monoclinic ZrO₂, interstitial hydrogen atom paired with an interstitial fluorine atom, charge -1, spin 1/2, about C1 symmetry, nucleus: Zr with 7 O at 2.05 to 2.28 Å, 5.74 Å from the atom with the most spin / r²SCAN on HSE06 geometries (remark: not checked against measurements; this charge is never the stable one) / ⁹¹Zr quadrupole coupling constant C_Q -22.7 MHz